According to PBEsol, Na3VSe4 (Imm2, orthorhombic) (on the lattice of Ag3VSe4) has a magnetic moment of 0.01 μ_B/atom. At the SCAN+rVV10 level, CaMgCo2Si2 (P-3m1) (at 9 GPa) shows a magnetic moment of 0.17 μ_B/atom. At the r2SCAN level, SrVF6 (R-3m, rhombohedral) (spins ferromagnetic) shows a magnetic moment of 0.12 μ_B/atom. At the BEEF-vdW level, RuCuF6 (P-31c, trigonal) (on the lattice of RuAgF6) shows a magnetic moment of 0.38 μ_B/atom.